Computed values

We ran DFT-r2SCAN on Ni5Cu10C2 (P-3m1) (remark: the magnetic order is undecided) and found that its net moment is 0.05 μB per atom.